Calculated properties

Zn$_2$Ag$_4$La in I4/mmm | DFT-r2SCAN | V$_{zz}$ at the La nucleus: -4.51 ×10²¹ V/m² | lanthanum electric field gradient (EFG) asymmetry parameter: 0.00 | magnitude of C$_Q$(La): 22.5 MHz | highest-frequency La NQR line: 4.81 MHz | V$_{zz}$ at the Ag nucleus: 6.15 ×10²¹ V/m² | silver electric field gradient (EFG) asymmetry parameter: 0.25